Calculated properties

Within HSE, the (110) face of ScAuAgGa in F-43m (6.9 Å film) (remark: doubtful: the cells may differ in a second way, such as a distortion that only some of them made, so their differences needn't come from the stated change) is found to have a near-Fermi-level density of states (DOS, window half-width ≈ 0.2 eV) of 0.484 states/eV per atom.